{"formula": "rhombohedral ordered Mg₀.₅Zn₀.₅O", "sg": "R3̄m", "case": "+1% axial strain in the [0001] direction", "xc": "MACE-MPA-0 (machine-learned potential)", "cell volume per atom [Å³/atom]": 10.0}
{"formula": "GeSc4Te7", "sg": "P-3m1", "case": "-0.8% biaxial strain in the (0001) plane", "xc": "HSEsol", "calculated minimum direct energy gap [eV]": 1.826}
{"formula": "trigonal Zr₄Al₂CN", "sg": "P3̄m1", "xc": "PET-MAD-S 1.6 (machine-learned potential)", "frequency of the lowest Γ-point optical mode (negative values denote imaginary frequencies) [1/cm]": 72.63}
{"formula": "half-Heusler HoNiSb", "xc": "MACE-MPA-0 (machine-learned potential)", "frequency of the lowest Γ-point optical mode (negative values denote imaginary frequencies) [1/cm]": 148.1}
{"formula": "Ga4Al3P7", "sg": "R3m", "xc": "PBE", "cell volume per atom [Å³/atom]": 20.9}
{"formula": "tetragonal PbSrTiSnO₆", "sg": "P4/mmm", "xc": "PBEsol", "cell volume per atom [Å³/atom]": 12.7}
{"formula": "WFeB", "sg": "Fmmm", "xc": "PET-OMat-S (machine-learned potential)", "maximum phonon frequency at Γ (simulation cell) [1/cm]": 670.4}
{"formula": "orthorhombic Al₃P₂As", "sg": "Imm2", "case": "+0.8% biaxial strain parallel to (001)", "xc": "GFN1-xTB (tight binding)", "cell volume per atom [Å³/atom]": 21.6}
{"formula": "CdS", "sg": "P63mc", "observed": "CdS (hexagonal, P63mc): formation enthalpy -161.9 kJ/mol", "xc": "PBE", "remark": "doubtful: it includes the strain energy of another functional's geometry", "formation energy per atom [eV atom⁻¹]": -0.63}
{"formula": "VSSe", "case": "sheet", "xc": "r²SCAN", "ionization energy [eV]": 6.05}
{"formula": "trigonal Ge₄Si₅C₃", "sg": "P3m1", "xc": "PBE", "remark": "doubtful: it includes the strain energy of another functional's geometry", "formation energy per atom [eV atom⁻¹]": 0.76}
{"formula": "TiMoC", "sg": "R3m", "xc": "PBE", "ab-plane ρ × λ [10⁻¹⁶ Ω m²]": 14.69, "(ρλ)_c [10⁻¹⁶ Ω m²]": 12.00}
{"formula": "orthorhombic ordered W₀.₂₅Mo₀.₇₅C", "sg": "Pmm2", "case": "+2.4% biaxial strain parallel to (001)", "xc": "LDA", "calculated band gap [eV]": 0.00}
{"formula": "monoclinic ordered Ga₀.₄Al₀.₆P₀.₄As₀.₆", "sg": "Cm", "xc": "PBEsol", "remark": "doubtful: it includes the strain energy of another functional's geometry", "formation energy per atom [eV atom⁻¹]": -0.42}
{"formula": "BiInTe₃", "case": "nanosheet", "xc": "PW91", "E_vac − E_F [eV]": 4.77}
{"formula": "CsGeBr3", "sg": "Pm-3m", "case": "on the lattice of CsSnBr3", "xc": "r²SCAN", "⟨d_NN⟩ [Å]": 3.163, "⟨d⟩ from the Ge site to its 6 NNs [Å]": 2.921}